DFT results

compound; system; theory; remark; C_Q (e²qQ/h) of ⁶⁷Zn [MHz]
low-density amorphous InGaZnO₄ (5.24 g/cm³); "Zn atom (bonded to 4 O; 3.08 Å from the defect) at interstitial H (charge +1; as a hydroxyl; nearest metals Ga at 2.4 Å, Ga at 2.5 Å, Zn at 2.9 Å, Zn at 3.1 Å and Ga at 3.2 Å)"; LAK on r2SCAN geometries; "such values missed their lab check; a learned potential made the glass"; 17.6